## monoclinic TiTaB2 in P21/m
DFT (r2SCAN) results
shear modulus: 213 GPa
Young's modulus of elasticity: 500 GPa

## rhombohedral KCu4Sb2(0001) surface in R-3m
r2SCAN+rVV10 results
surface energy γ: 0.51 J m-2

## orthorhombic beryllium iodide in Ibam
the Bethe-Salpeter equation (on r2SCAN's bands) results
S1 exciton binding energy (BSE): 0.651 eV
first bright exciton energy above S1: 415 meV
energy spacing from the lowest singlet exciton (S1) to the first nondark one: 0.000 meV
total oscillator strength of the first bright excitonic transition: 0.27 per nm³
polarization-maximized oscillator strength of the lowest bright excitonic transition: 0.8 per nm³

## MoB2S4 in P-6m2
r2SCAN+rVV10 results
shear modulus: 41 GPa
Young's modulus of elasticity: 100 GPa

## herzenbergite (tin monosulfide)
hybrid DFT (HSE06) results
computed lowest direct bandgap: 1.54 eV
experimental value: smallest direct gap = 1.3 eV (orthorhombic, bulk)

## Cs2TlGaTe4 in C2/c
DFT (r2SCAN) results
net magnetic moment μ: 0.00 μB/atom

## hexagonal NaPd3Hg4Tl in P6/mmm
DFT (r2SCAN) results
net magnetic moment μ: 0.00 μB/atom

## rhombohedral BaMg4SnBi2 in R-3m
PBE0 results
V/N: 31.0 Å^3/atom